HSE06 on r²SCAN+rVV10 geometries predicts that polar orthorhombic Hf0.5Zr0.5O2 with both Si substitution (3.12% of cation sites) and uncompensated O-site vacancies (3.12% of O sites) (σ = 0, Zr16Hf15SiO62 SQS (one configuration), homogeneous P reversal through P4_2/nmc) has a theoretical energy band gap (at the transition state) of 2.60 eV.

rev-vdW-DF2 predicts that one Ca atom on free-standing monolayer 1H-TaS2 with O in place of one S of the upper face (at the transition state for passing through) has a nearest-neighbor Ca–Ta distance of 3.07 angstrom and an energy cost of deforming the sheet of 5.42 eV.

RPBE//rev-vdW-DF2 gives the splitting of surface-bound N2H4 into 2 surface-bound NH2 fragments on the (321) face of molybdenum already carrying 3.0 (CH3)3CN per square nanometer (cell cross-section 1.67 nm^2) (remark: the layer has a lower arrangement that the search missed; the layer rearranges into a higher form than its reference, and a lower one may exist; the search may have missed a lower arrangement of the layer) a forward barrier Ea,fwd, referenced to the adsorbed reactant of 0.40 eV and a reverse activation barrier from the separately adsorbed products of 3.78 eV.

HSE06 on r²SCAN geometries predicts that a Ga atom (bonded to 4 O; 2.36 Å from the defect) at interstitial H (charge -1; as a hydroxyl; nearest metals Ga at 2.4 Å, Zn at 2.5 Å, In at 2.6 Å, In at 2.8 Å and In at 2.9 Å) in amorphous multicomponent oxide with In, Ga and Zn cations in a mole ratio of 3:1:1 (remark: such values missed their lab check; a learned potential made the glass; it may ionize in a larger cell; metals trap two of the electrons, and in HSE06 such forms are almost never as stable as charge +1; includes a lasting rearrangement of the glass) has a nuclear quadrupole coupling constant C_Q of ⁷¹Ga of 26.3 MHz.

RPBE on r²SCAN geometries predicts that an Au_Ir center in IrAl (Pm-3m, No. 221) (remark: not checked against measurements) has a dissolution energy of Au with elemental bulk Au and Ir as reference states of 2.07 eV.

r²SCAN ΔSCF on r²SCAN+rVV10 geometries gives an F atom (in C4F3; bonded to C; F-C 1.34 Å) of reacted hexafluorobutadiene (split into 3 × F (on Al and Ru) and C4F3 (on Al and Ru)) on pristine RuAl (110) facet (at a coverage of 1.00/nm²) (remark: not checked against measurements; other products may be lower) an EB(F 1s) plus adsorbate-free surface work function, minus EB of F bonded to C in gaseous C4F6 (F–C 1.35 Å) of -2.76 eV, an initial-state part of the F 1s shift (relative to F bonded to C in gaseous C4F6, F-C 1.35 Å, after adding the adsorbate-free surface's work function) of -0.15 eV and a final-state (screening) part of the F 1s shift (relative to F bonded to C in gaseous C4F6, F-C 1.35 Å, after adding the adsorbate-free surface's work function) of -2.61 eV.

HSE06 at r²SCAN's lattice predicts that P_Ge-Y_Ge in α-quartz germanium dioxide (charge state 0, C1 symmetry) has a mean separation of the defect's phosphorus atom from 2 neighbouring oxygen atoms of 1.513 angstrom.

HSE06 gives extra O atom at an interstitial site near the amorphous HfO2/amorphous InGaZn4O7 interface (within amorphous HfO2, 0.1 Å off interface 2, attached to 1 O in charge state q = +2, to 2 Hf and 1 In in charge state q = -2) (remark: one site in one model; shallow levels aren't counted; the defect moves or rebonds away from this site) a stable charge state at the VBM of amorphous InGaZn4O7 of 2 e and a charge state of lowest formation energy at the conduction band minimum of amorphous InGaZn4O7 of -2 e.

PBEsol gives the band of the antisymmetric Hf-O stretch of O bonded to three Hf and Ti (mixed with the Hf-O stretch of O bonded to Hf and Ti; Ti-O stretch of O bonded to three Hf and Ti; one mode per cell) at the reacting site after the step O-H* + TiCl4 → O-TiCl3* + HCl on hydroxyl-terminated monoclinic HfO2(-111) with 2.3 terminal and 2.3 bridged OH per nm² (supercell cross-section 1.3 nm²) (remark: such values missed their lab check in r2SCAN+rVV10; the product may have lower forms; less sure, as it couples to atoms that were held) a harmonic frequency of 519 1/cm.

HSE06 gives an added S atom (bonded to 2 Al at 2.26 to 2.28 Å, 1 Ga at 2.47 Å and 1 In at 2.87 Å; 0.6 Å into the amorphous Al2O3 from the interface) at an O vacancy with added S (charge 0; 0.6 Å into the amorphous Al2O3 from the interface) in a stack of Al2O3 on InGa3Zn2O8 (both amorphous) (remark: one small model of the interface; includes a wider rearrangement of the stack) an IAO-derived net atomic charge q(S) in the ground state of -0.35 e.

r²SCAN predicts that La hopping between interstitial positions in zinc blende indium phosphide (path: the lowest for long-range travel, charge +3) (remark: a rival form or path lies close; this method missed its lab check) has a migration volume (positive if pressure raises the barrier) of -6.1 Å3, a dE_m/dε for in-plane biaxial strain, (001) plane (ε > 0 in tension, min. over orientations) of -4 meV/%, a dE_m/dε for in-plane biaxial strain, (001) plane (ε > 0 in tension, max. over orientations) of 37 meV/%, a minimum strain derivative of the migration barrier over orientations, uniaxial stress along [110] (tensile strain positive) of -16 meV/% and a maximum strain derivative of the migration barrier over orientations, uniaxial stress along [110] (tensile strain positive) of 31 meV/%.

HSE06 predicts that Zn on Si's site next to interstitial Cr in diamond cubic Si (Fd-3m) (charge +1, spin 3/2, about C3v symmetry, nucleus: Si with 4 Si at 2.35 to 2.36 Å, 4.7 Å from the atom with the most spin, mean of 3 alike) (remark: may be spin-contaminated; the isotropic part lacks core polarization) has a weakest principal silicon-29 hyperfine coupling of -2.66 MHz, a ²⁹Si hyperfine parameter A2 (principal values ordered by magnitude) of -2.77 MHz and a largest-magnitude principal component of A(²⁹Si) of -3.09 MHz.

HSE06 gives Be_Ga-Be_Ga in hexagonal gallium nitride (charge -1, spin 1/2, about Cs symmetry, nucleus: N with 4 Ga at 1.94 to 1.96 Å, 3.0 Å from the atom with the most spin, mean of 2 alike) an isotropic ¹⁴N hfcc of 3.70 MHz, a nitrogen-14 anisotropic hyperfine parameter (A∥ − a)/2 of 1.79 MHz, a CQ(¹⁴N) of -0.11 MHz, an electric field gradient asymmetry parameter of 0.72, a net unpaired spin inside the atomic Voronoi polyhedron of 0.030 electrons and a site-projected net spin of s character (PAW sphere) of 0.002 electrons.

HSE06 predicts that Y_La-Zr_La in hexagonal lanthanum oxide (P-3m1, No. 164) (charge-state-specific ground-state geometry) (remark: its two charges lie on unlike sites or axes; not checked against measurements) has a defect level E(+1/-1) − Ev, hydrostatic strain with ΔV/V₀ = -1.5% of 4.777 eV, a defect level E(+1/-1) − Ev, hydrostatic strain with ΔV/V₀ = +1.5% of 4.740 eV, a Fermi level above EV at which the stable charge state changes between +1 and -1, with -2% biaxial strain in the (001) plane of 4.797 eV, a Fermi level above EV at which the stable charge state changes between +1 and -1, with +2% biaxial strain in the (001) plane of 4.624 eV, a defect level E(+1/-1) − Ev in the most stable orientation, uniaxially stressed along [100] to -1% strain of 4.718 eV and a defect level E(+1/-1) − Ev in the most stable orientation, uniaxially stressed along [100] to +1% strain of 4.708 eV.

PBE0-D3(BJ)/SMD//B3LYP-D4 predicts that aqueous-phase scission of the aluminum–arsenic bond in Al(OH)2(H2O)-AsH2 (a molecular model for AlAs) by HBr (pathway via initial coordination of the entering group to the metal, an alternative to the lowest one located, 3 additional explicit waters, preassembled etchant at 1 mol/L) (remark: this method missed its lab check; the metal has fewer neighbors than in many solids, so may react far more easily than its film; the metal may hold too few waters; ωB97M-V's barriers on metals are below measured ones) has a ΔG‡ at 25 °C (maximum rise in G from the reactants or any prior minimum) of 38.6 kJ mol⁻¹.

PBEsol with a finer k-mesh on r²SCAN+rVV10 geometries gives (001)-oriented polar orthorhombic HfO2 (space group Pca2_1) between short-circuited (110)-oriented tungsten electrodes (8 cation planes thick, bcc W strained to fit the film, abrupt single-domain model, polarization counted from cubic fluorite, with 1/2 H added for each outermost cation at its top interface, polarized away from the top interface) (remark: not checked against measurements; includes any change in the interface's reconstruction) a H uptake energy of the interface relative to the stoichiometric interface and H2 at 0 K, uncorrected of -0.52 eV per H added.

ωB97M-V/SMD//B3LYP-D4 gives the splitting of the silicon–hydrogen bond of Si(GeH3)3–H (a cluster mimicking SiGe) by the NH2O⁻ anion in water (extra explicit waters: 3, etchant: 1 M, mechanism: associative) (remark: this method missed its lab check; the vibrations don't confirm a saddle) an activation free energy from the separated reactants to the first transition state (Si–O bond formation) at 25 °C of 32.7 kJ mol⁻¹.

r²SCAN on r²SCAN+rVV10 geometries gives the reaction Al-O + HBr → Al-Br + H-O of one molecule with one Al-O bond in amorphous Al3O3N (at one 1.84 Å bond picked as typical, with the attacked Al bonded to 4 O and 1 N, and the leaving O to 3 Al at angles of 95° and 122° to the bond) (remark: not checked against measurements; a learned potential made the glass; other bonds change too; the search is unsure in glasses with a metal) a reactant complex energy with respect to the isolated molecule and the empty glass of 4.29 eV.

r²SCAN predicts that an O atom (bonded to 1 Ga and 2 Zn; 2.80 Å from the defect) at an O vacancy holding one H (charge +1; as H on metal; the missing O was bonded to 1 Ga and 3 Zn; nearest metals Ga at 1.9 Å, Zn at 2.1 Å, Zn at 2.7 Å, Ga at 2.8 Å and Zn at 3.1 Å) in amorphous Ga-Zn oxide (Ga:Zn = 1:1) (remark: such values missed their lab check; a learned potential made the glass) has a ¹⁷O C_Q of 5.56 MHz and a quadrupolar asymmetry parameter ηQ of 0.75.

r²SCAN molecular dynamics predicts that the recoil ejection of ZnF from the surface of bare a-InGaZnO4 modified by 2:1 F-for-O replacement (7.7/nm²) (kick along the outward normal to the group ZnF as a whole with ligands that it shared with its neighbours, which has 1 Zn-O, 3 Zn-F and 1 F-Ga bonds to the surface and whose Zn lies 1.01 Å below the highest atom, 1.16 nm² cell at 0 K, one trajectory after a recoil of 7.113 eV, the departing fragment being the kicked atoms with any ligands that hung on them, less any that have broken away) (remark: may be off, as the trajectory didn't conserve energy well; a learned potential made the glass) has an out-of-plane kinetic energy of the departing fragment at 14.32 fs of 6.12 eV, an out-of-plane kinetic energy of the departing fragment at 28.79 fs of 4.79 eV, an out-of-plane kinetic energy of the departing fragment at 44.3 fs of 3.60 eV, an out-of-plane kinetic energy of the departing fragment at 61.71 fs of 2.49 eV, an out-of-plane kinetic energy of the departing fragment at 85.71 fs of 1.78 eV and an out-of-plane kinetic energy of the departing fragment at 112.61 fs of 1.17 eV.

r²SCAN gives an O atom (bonded to 3 Ga; 3.98 Å from the defect) at an O vacancy holding one H (charge +1; as H on metal; the missing O was bonded to 3 Ga; nearest metals Ga at 1.7 Å, Ga at 2.1 Å, Ga at 2.2 Å, Ga at 3.4 Å and Ga at 3.6 Å) in amorphous In-Ga oxide (In:Ga = 1:5) (remark: not checked against measurements; a learned potential made the glass; the structure isn't a minimum in HSE06; without the cell's charged background, about 0.2 eV higher per unit of positive charge; with the core hole its sign may differ) an initial-state ΔBE(O 1s) vs. the O mean in the defect-free film of 0.44 eV and a ΔEB(O 1s, initial state) with respect to the same site in the defect-free cell of 0.03 eV.

harmonic transition-state theory on RPBE//rev-vdW-DF2 gives the reaction Ir(EtCp)(chd)* + O* → Ir(cyclo[C(CHCH3)CHCHCHCH])(chd)* + OH* on Ir(111) precovered with 7.4 O per nm² (1.61 nm² cell, chd: 1,3-cyclohexadiene) (remark: includes a transfer of charge that depends on the cell, and is probably overstated; an adsorbed state may be short-lived; may be too fast, as any rise to the separated fragments isn't counted) a common logarithm of the rate constant of the forward reaction in s⁻¹ per site, at 200 °C and unit coverages of 5.0, a common logarithm of the rate constant of the forward reaction in s⁻¹ per site, at 300 °C and unit coverages of 6.4 and a common logarithm of the rate constant of the forward reaction in s⁻¹ per site, at 400 °C and unit coverages of 7.4.

HSE06 predicts that interstitial Cr in diamond-cubic Ge (Fd-3m) (at the measured lattice, charge +1, spin 5/2, about Td symmetry, nucleus: Ge with 4 Ge at 2.45 to 2.51 Å and 1 Cr at 2.86 Å, 2.86 Å from the atom with the most spin, mean of 6 alike) has a net unpaired spin inside the atomic Voronoi polyhedron of 0.042 electrons, a site-projected net spin of s character (PAW sphere) of 0.001 electrons, a p-orbital spin population in the atom's PAW sphere of 0.007 electrons and an integrated d spin density inside the atomic PAW sphere of 0.004 electrons.

r²SCAN+rVV10 predicts that polar orthorhombic (Pca21) ZrO2 with N on 1.56% of the anion sites and H on 1.56% of the anion sites (stress-free conditions, Zr32O62NH computational cell, concerted polarization reversal of the whole cell via the tetragonal state) has an average anion displacement relative to the cations of 0.566 angstrom and an effective charge per anion over the polarisation reversal path of -1.95 e.